{"formula": "Si8C5Ge3", "sg": "Pm, no. 6", "case": "at 20 GPa", "xc": "r²SCAN", "density of states within about 0.4 eV of the Fermi level [states/eV per atom]": 0.158}
{"formula": "Fe4RuPd", "sg": "Cmme, no. 67", "xc": "WC", "density of states within about 0.4 eV of the Fermi level [states/eV per atom]": 1.454, "spin polarisation near the Fermi level [%]": -3.16, "largest spin moment on one atom [μB]": 2.773}
{"formula": "MoW3", "sg": "C2/m, no. 12", "case": "chemically ordered, Immm", "xc": "GGA-PBE", "density of states within about 0.4 eV of the Fermi level [states/eV per atom]": 0.517}
{"formula": "PdNiGeSi", "sg": "Pm", "case": "-1% uniaxial strain along [100]", "xc": "r²SCAN", "density of states within about 0.4 eV of the Fermi level [states/eV per atom]": 0.272, "energy relative to the unstrained cell [meV/atom]": 0.668, "uniaxial stress, positive in tension [GPa]": -1.537}
{"formula": "RuTiW2O8", "sg": "P2/m, no. 10", "case": "biaxially strained by +3% in the (001) plane, cell otherwise fixed", "xc": "GGA-PBE", "density of states within about 0.4 eV of the Fermi level [states/eV per atom]": 0.491, "energy relative to the unstrained cell [meV/atom]": 26.04, "mean in-plane stress, positive in tension [GPa]": 12.14}
{"formula": "Hf4S5Te3", "sg": "Pm, no. 6", "xc": "PBE+D3(BJ)", "density of states within about 0.4 eV of the Fermi level [states/eV per atom]": 0.151}
{"formula": "Ti3ZrS4Se4", "sg": "P3m1, no. 156", "xc": "GGA-PBEsol", "density of states within about 0.4 eV of the Fermi level [states/eV per atom]": 0.280}
{"formula": "NiOs3Sb3As5", "sg": "Pm, no. 6", "xc": "GGA-PBEsol", "remark": "doubtful: the average over energy may be far from the value at the Fermi level itself, and can even change the other way", "density of states within about 0.4 eV of the Fermi level [states/eV per atom]": 0.279}
{"formula": "ZrHf5CN5", "sg": "Cm, no. 8", "case": "uniaxial [001] strain of -2.4%", "xc": "GGA-PBEsol", "density of states within about 0.4 eV of the Fermi level [states/eV per atom]": 0.275, "energy relative to the unstrained cell [meV/atom]": 8.344, "uniaxial stress, positive in tension [GPa]": -9.884}
{"formula": "Pt2MoTaSe8", "sg": "P-6m2, no. 187", "case": "+1.6% uniaxial deformation along [1-100], cell otherwise fixed", "xc": "r2SCAN+rVV10", "density of states within about 0.4 eV of the Fermi level [states/eV per atom]": 0.521, "energy relative to the unstrained cell [meV/atom]": 1.936, "uniaxial stress, positive in tension [GPa]": 1.873}
{"formula": "Al3Ga3N5P", "sg": "Cm, no. 8", "xc": "PBE+D4", "density of states within about 0.4 eV of the Fermi level [states/eV per atom]": 0.018}
{"formula": "CaMg4Sc", "sg": "R3m", "case": "on the lattice of CaMg4Nd", "xc": "GGA-PBEsol", "density of states within about 0.4 eV of the Fermi level [states/eV per atom]": 1.005}
{"formula": "As2PCl", "sg": "P3m1, no. 156", "case": "at the lattice parameters of As2PBr", "xc": "LDA", "density of states within about 0.4 eV of the Fermi level [states/eV per atom]": 0.376}
{"formula": "Ru4Rh2CoCuAl8", "sg": "Cmmm", "xc": "GGA-PBEsol", "density of states within about 0.4 eV of the Fermi level [states/eV per atom]": 0.385}
{"formula": "NbSiC2", "sg": "P3m1", "xc": "GGA-PBEsol", "density of states within about 0.4 eV of the Fermi level [states/eV per atom]": 0.221}
{"formula": "IrRu2MoO8", "sg": "Imm2, no. 44", "case": "at 10 GPa", "xc": "PBEsol+U", "density of states within about 0.4 eV of the Fermi level [states/eV per atom]": 0.422}
{"formula": "Mn3Se2Te", "sg": "P3m1, no. 156", "case": "at the lattice parameters of Cu3Se2Te", "xc": "GGA-PBE", "density of states within about 0.4 eV of the Fermi level [states/eV per atom]": 0.700, "spin polarisation near the Fermi level [%]": -10.12, "largest spin moment on one atom [μB]": 3.987}
{"formula": "Sn", "sg": "P4/nmm, no. 129", "case": "+2% uniaxial deformation along [001], cell otherwise fixed", "xc": "GGA-PBEsol", "density of states within about 0.4 eV of the Fermi level [states/eV per atom]": 0.544, "highest zone-centre vibration of the computed cell [cm⁻¹]": 105.1, "energy relative to the unstrained cell [meV/atom]": 22.45, "uniaxial stress, positive in tension [GPa]": 0.922}
{"formula": "Ti8CN3", "sg": "C222, no. 21", "case": "biaxially strained by +3% in the (001) plane, cell otherwise fixed", "xc": "GGA-PBEsol", "density of states within about 0.4 eV of the Fermi level [states/eV per atom]": 0.534, "energy relative to the unstrained cell [meV/atom]": 26.27, "mean in-plane stress, positive in tension [GPa]": 10.69}
{"formula": "NbHf2VO8", "sg": "Cmm2, no. 35", "xc": "GGA-PBEsol", "density of states within about 0.4 eV of the Fermi level [states/eV per atom]": 0.323, "spin polarisation near the Fermi level [%]": 96.47, "largest spin moment on one atom [μB]": 1.368}
{"formula": "HfCr2Ta3N6", "sg": "Pmm2", "case": "on the lattice of HfTi2Ta3N6", "xc": "GGA-PBE", "density of states within about 0.4 eV of the Fermi level [states/eV per atom]": 0.415, "spin polarisation near the Fermi level [%]": 8.80, "largest spin moment on one atom [μB]": 2.418}
{"formula": "SnFe2Si", "sg": "P-6m2, no. 187", "xc": "WC", "density of states within about 0.4 eV of the Fermi level [states/eV per atom]": 0.898, "spin polarisation near the Fermi level [%]": -54.81, "largest spin moment on one atom [μB]": 1.230}
{"formula": "Ta2NbPS10", "sg": "Pmm2", "xc": "GGA-PBEsol", "density of states within about 0.4 eV of the Fermi level [states/eV per atom]": 0.428}
{"formula": "NbTaO4", "sg": "Pmmm, no. 47", "xc": "GGA-PBEsol", "density of states within about 0.4 eV of the Fermi level [states/eV per atom]": 0.424, "shear modulus (Hill average) [GPa]": 102.8, "Young's modulus (Hill average) [GPa]": 272.7, "Poisson's ratio (Hill average)": 0.327, "longitudinal speed of sound in a polycrystal [km/s]": 7.059, "transverse speed of sound in a polycrystal [km/s]": 3.582}
{"formula": "Y-123 (Cu3Ba2YO7)", "case": "+0.5% (001) biaxial strain", "xc": "r2SCAN+D3(BJ)", "density of states within about 0.4 eV of the Fermi level [states/eV per atom]": 0.255}
{"formula": "TaSiC2", "sg": "P3m1, no. 156", "case": "P3m1 chemical order, 25% hetero-pairs", "xc": "GGA-PBEsol", "remark": "doubtful: the average over energy may be far from the value at the Fermi level itself, and can even change the other way", "density of states within about 0.4 eV of the Fermi level [states/eV per atom]": 0.259}
{"formula": "NiCoMn2P2", "sg": "P21/m, no. 11", "xc": "vdW-DF-cx", "density of states within about 0.4 eV of the Fermi level [states/eV per atom]": 0.597, "spin polarisation near the Fermi level [%]": -40.12, "largest spin moment on one atom [μB]": 2.468}
{"formula": "CsCl-type MnHg", "sg": "Pm-3m", "xc": "rSCAN", "density of states within about 0.4 eV of the Fermi level [states/eV per atom]": 0.428, "largest spin moment on one atom [μB]": 4.346, "experimental value": "ordered moment 3.9 μB (for Mn, neutron diffraction)"}
{"formula": "Pd2PtTiGe2", "sg": "P2/m, no. 10", "case": "at the lattice parameters of ZrPtPd2Ge2", "xc": "r²SCAN", "density of states within about 0.4 eV of the Fermi level [states/eV per atom]": 0.656}
{"formula": "HfZrCrN3", "sg": "P3m1, no. 156", "case": "at the lattice parameters of CrTiHfN3", "xc": "GGA-PBEsol", "density of states within about 0.4 eV of the Fermi level [states/eV per atom]": 0.264, "largest spin moment on one atom [μB]": 1.673}
{"formula": "Zr2CN", "sg": "Pmmn", "xc": "LDA", "density of states within about 0.4 eV of the Fermi level [states/eV per atom]": 0.232}
{"formula": "Ti3W3ZrHfSi8", "sg": "Pmm2, no. 25", "case": "biaxially strained by +2.4% in the (001) plane, cell otherwise fixed", "xc": "GGA-PBE", "density of states within about 0.4 eV of the Fermi level [states/eV per atom]": 0.568, "mean in-plane stress, positive in tension [GPa]": 8.460}